DFT results

DD-PBE0 on HSE06 geometries run on rutile TiO2 (P42/mnm), Ga on Ti's site next to a vacancy of O, charge 0, spin 1/2, about C1 symmetry, nucleus: Ti with 6 O at 1.86 to 2.03 Å, 2.83 Å from the atom with the most spin (remark: hardly checked against measurements for such a metal; the defect's images may have set the spin's place; much of the isotropic part may be the PAW potential's error; the orbital term is left out, and may be large) finished: isotropic ⁴⁷Ti hyperfine coupling a = 3.60 MHz